Simulation summary

bare (110)-oriented tungsten surface, ordered monolayer of the amine C8H19N (R-NH2 → RNH2*, R = octyl), 3.54 molecules per nm², 1 per cell; rev-vdW-DF2 (remark: not checked against measurements); grafting energy per molecule from the vapour onto the ungrafted surface (favourable when negative) -1.82 eV; energy change per unit area on reaction of the gas with the uncoated surface (negative if energy is released) -6.4 eV/nm²; Φ_bare 5.11 eV
reduced-density amorphous InGaZnO4 (ρ = 4.75 g cm⁻³), O atom (bonded to 1 In and 3 Zn; 3.62 Å from the defect) at an O vacancy holding one H (charge +1; as H on metal; the missing O was bonded to 2 In and 1 Ga; nearest metals Ga at 1.8 Å, In at 2.3 Å, In at 2.4 Å, Ga at 3.3 Å and Zn at 3.4 Å); LAK on r2SCAN geometries (remark: such values missed their lab check; a learned potential made the glass); NQCC C_Q for ¹⁷O 2.98 MHz
Ru (0001), bare, (dimethylamino)trimethylsilane adsorbed, 1.01 nm² cell; r2SCAN+rVV10; molecular adsorption energy (negative if bound) -1.45 eV
a-SiO2 slab with 4.1 surface OH per nm², reaction O-H* + SiH2(NEt2)2 → O-SiH2(NEt2)* + HNEt2 (SiH2(NEt2)2 = bis(diethylamino)silane), 1.45 nm² cell, gas at 10 Pa; transition-state theory on optB88-vdW//r2SCAN+rVV10 (remark: r2SCAN+rVV10 missed its lab check on sticking probabilities; one patch of a glass that a learned potential made; the reference surface relaxed to a lower form; the slab has a lower form); Arrhenius E_a of the reaction from the adsorbed state at 250 °C 0.36 eV; log10[k(250 °C)/s⁻¹] for the adsorbed precursor state reacting 8.0; log10 of the rate constant of the reverse reaction in s⁻¹ at 250 °C 5.4; log10 γ (γ = reaction probability per collision) at 250 °C 0.0
diamond cubic Si in Fd-3m, Al on Si's site next to Ga on Si's site, charge -1, spin 1/2, about C3v symmetry, nucleus: Si with 3 Si at 2.34 to 2.35 Å and 1 Al at 2.41 Å, 4.04 Å from the atom with the most spin, mean of 3 alike; r2SCAN on HSE06 geometries (remark: the isotropic part lacks core polarization); isotropic hyperfine constant a(²⁹Si) -13.5 MHz; anisotropic ²⁹Si hyperfine constant b (A∥ = a + 2b) -2.67 MHz
single adatom of Cu on Mo(110) with one quarter of its top-layer sites taken by Ni; r2SCAN+rVV10 (remark: this method missed its lab check on metal adatoms; the program warned about an electronic state; the added element's arrangement is assumed); adsorption energy referenced to the isolated gas-phase atom (negative if bound) -3.923 eV